diamond cubic Si (Fd-3m), antimony–vacancy pair (E center) (V_Si–Sb_Si), charge 0, spin 1/2, about Cs symmetry, nucleus: Si with 4 Si at 2.36 Å, 5.92 Å from the atom with the most spin by DD-PBE0 on HSE06 geometries (remark: the ground state is unsure) -> Voronoi spin population of the atom 0.016 electrons